Computed values

optPBE-vdW gives a Ge atom occupying an Al lattice site (Ge<sub>Al</sub>) (14-fold site) in V<sub>2</sub>Al<sub>3</sub> in C2/m (doped with 11.1% germanium) (remark: doubtful: the average over energy may be far from the value at the Fermi level itself, and can even change the other way) an electronic DOS in a window of about ±0.4 eV centered on the Fermi energy of 0.523 states/eV per atom.
HSE06 hybrid DFT gives a neutral Ti vacancy (site 5 of 5) in Ti7WCu8 in Amm2 (32-atom cell, from the pure elements) (remark: doubtful: it includes the strain energy of another functional's geometry) an energy of formation of 2.69 eV.
GGA-PBEsol predicts that a P atom occupying a C lattice site (PC) (next to 4 Sn) in Sn<sub>2</sub>Si<sub>2</sub>CGe<sub>3</sub> in Cmm2 (doped with 16.7% phosphorus) has an electronic DOS in a window of about ±0.4 eV centered on the Fermi energy of 0.098 states/eV per atom.
r2SCAN meta-GGA predicts that a (10-10)-oriented surface of ZrRh<sub>3</sub>Zn<sub>2</sub> in P-3m1 (t<sub>film</sub> = 7.5 Å) has an electronic DOS in a window of about ±0.2 eV centered on the Fermi energy of 0.410 states/eV per atom.